First-principles data

We ran PET-MAD-S 1.6+D3(BJ) (machine-learned potential) on silicon(IV) fluoride in I$\bar{4}$3m, No. 217 (at a pressure of 4 GPa) and found that its lowest ω$_{opt}$(Γ) (< 0 if imaginary) is 183.4 cm⁻¹.